[RPBE on r2SCAN geometries] substitutional molybdenum on an niobium site in a-NbN, mean across local environments, one per site (remark: not checked against measurements; a learned potential made the glass; sites were chosen for an easy hop of the host's atom): binding energy to a neighbouring Nb vacancy (positive if they attract) = -0.13 eV
[PBEsol on r2SCAN geometries] substitutional aluminum on an niobium site in a-Ni60Nb40, mean across local environments, one per site (remark: not checked against measurements; a learned potential made the glass; only 2 sites gave a value; sites were chosen for an easy hop of the host's atom): binding energy to a neighbouring Nb vacancy (positive if they attract) = -0.08 eV, barrier to hop into a neighbouring Nb vacancy = 0.45 eV